Calculated properties

rutile SnO2, Mg substitutional on Sn, net spin 3 μB at charge +1 and 2 μB at charge 0 | DD-r2SCAN (remark: the same atoms are lower as another defect; the spin is unsure) | mass-weighted atomic displacement between the relaxed +1 and 0 charge states 2.73 amu^½ Å | largest shift in atomic position between the relaxed +1 and 0 charge states 0.19 Å
monoclinic Ga2O3, F substitutional on O next to a Ga vacancy defect, on the Ga site with 4 O neighbours at a mean 1.84 Å and the O site with 3 Ga neighbours at a mean 1.91 Å, net spin 2 μB at charge 0 and 1 μB at charge -1 | HISS | mass-weighted atomic displacement between the relaxed 0 and -1 charge states 2.82 amu^½ Å | largest shift in atomic position between the relaxed 0 and -1 charge states 0.23 Å
O interstitial near the amorphous HfO2/amorphous In2O3 interface, 5.0 Å into the amorphous In2O3 from interface 2, bonded to 2 In + 1 O at charge +2, bonded to 3 In at charge -2 | HSE06 hybrid DFT (remark: one site in one model; a metastable level; the glass itself may hold the carrier; the defect moves or rebonds away from this site; its depth differs with its charge; this method missed its lab check; includes rebonding) | ΔQ between the relaxed geometries of charge states +2 and +1 9.2 amu^½ Å
ZnO, Te substitutional on O, net spin 0 μB at charge +2 and 1 μB at charge +1 | HSE06 hybrid DFT | mass-weighted atomic displacement between the relaxed +2 and +1 charge states 7.85 amu^½ Å | largest shift in atomic position between the relaxed +2 and +1 charge states 0.84 Å
beta-Si3N4 (P6_3/m), C substitutional on Si next to a N vacancy defect, on the N site with 3 Si neighbours at a mean 1.74 Å, net spin 1 μB at charge -2 and 0 μB at charge -3, in a metastable form at charge -3 | HISS (remark: the same atoms are lower as another defect) | mass-weighted atomic displacement between the relaxed -2 and -3 charge states 1.24 amu^½ Å | largest shift in atomic position between the relaxed -2 and -3 charge states 0.13 Å
4H-SiC (P63mc), Si on C's site next to a vacancy of C, on the hexagonal site of C and the quasi-cubic site of C, net spin 1 μB at charge +1 and 0 μB at charge 0, in a metastable form at charge +1 | r2SCAN meta-GGA | mass-weighted atomic displacement between the relaxed +1 and 0 charge states 1.76 amu^½ Å | largest shift in atomic position between the relaxed +1 and 0 charge states 0.19 Å
wurtzite GaN (P63mc), Fe on Ga's site next to interstitial H, net spin 5 μB at charge +1 and 4 μB at charge 0, in a metastable form at charge +1 | HISS | mass-weighted atomic displacement between the relaxed +1 and 0 charge states 4.25 amu^½ Å | largest shift in atomic position between the relaxed +1 and 0 charge states 1.04 Å
alpha-quartz SiO2 (P3221), P on Si's site next to interstitial H, net spin 1 μB at charge -1 and 0 μB at charge -2, in a metastable form at charge -2 | HISS (remark: one charge is never the lowest (negative U); the pair isn't bound at some charges) | mass-weighted atomic displacement between the relaxed -1 and -2 charge states 6.54 amu^½ Å | largest shift in atomic position between the relaxed -1 and -2 charge states 0.85 Å
sapphire (Al2O3), Li substitutional on Al, net spin 1 μB at charge +1 and 0 μB at charge 0 | HSE06 hybrid DFT | mass-weighted atomic displacement between the relaxed +1 and 0 charge states 1.61 amu^½ Å | largest shift in atomic position between the relaxed +1 and 0 charge states 0.16 Å
Si, substitutional B dopant next to a substitutional Pt dopant, net spin 1 μB at charge 0 and 0 μB at charge -1 | HISS | mass-weighted atomic displacement between the relaxed 0 and -1 charge states 1.17 amu^½ Å | largest shift in atomic position between the relaxed 0 and -1 charge states 0.07 Å
ordered Hf0.5Zr0.5O2 (Pc), oxygen divacancy, on the O site with 2 Hf + 2 Zr neighbours at a mean 2.19 Å and the O site with 2 Hf + 2 Zr neighbours at a mean 2.19 Å, net spin 1 μB at charge +1 and 0 μB at charge 0, in a metastable form at charge +1 | HSE06 hybrid DFT | mass-weighted atomic displacement between the relaxed +1 and 0 charge states 2.72 amu^½ Å | largest shift in atomic position between the relaxed +1 and 0 charge states 0.14 Å
monoclinic HfO2 (P21/c), Sn on Hf's site next to interstitial Li, net spin 0 μB at charge +1 and 1 μB at charge 0 | HISS (remark: one charge is never the lowest (negative U)) | mass-weighted atomic displacement between the relaxed +1 and 0 charge states 2.51 amu^½ Å | largest shift in atomic position between the relaxed +1 and 0 charge states 0.29 Å
C (Fd-3m), Mg on C's site next to a vacancy of C, net spin 1 μB at charge +1 and 0 μB at charge 0 | DD-r2SCAN (remark: the spin is unsure; may be a broken-symmetry spin state) | mass-weighted atomic displacement between the relaxed +1 and 0 charge states 0.36 amu^½ Å | largest shift in atomic position between the relaxed +1 and 0 charge states 0.04 Å
AlN, Zn substitutional on Al next to an Al vacancy defect, net spin 2 μB at charge 0 and 3 μB at charge -1 | DD-r2SCAN (remark: the spin is unsure; may be a broken-symmetry spin state) | mass-weighted atomic displacement between the relaxed 0 and -1 charge states 1.21 amu^½ Å | largest shift in atomic position between the relaxed 0 and -1 charge states 0.15 Å
As-vacancy defect close to the HfO2-on-GaAs(001) interface (GaAs termination: Ga), 4.7 Å into the GaAs from interface 1, the upper cation-terminated (001) face of GaAs against HfO2, at a site bonded to 4 Ga | HSE06 hybrid DFT (remark: one site in one model; one charge is only metastable; this method missed its lab check) | ΔQ between the relaxed geometries of charge states +3 and +1 14.6 amu^½ Å
La on Hf's site near the interface of monoclinic HfO2(001) on amorphous SiO2, 0.9 Å into the monoclinic HfO2 from interface 2, at a site bonded to 7 O | HSE06 hybrid DFT (remark: one site in one model; a metastable level; involves a charge at which the stack's own anions bond to each other; this method missed its lab check; includes rebonding) | ΔQ between the relaxed geometries of charge states +1 and 0 7.9 amu^½ Å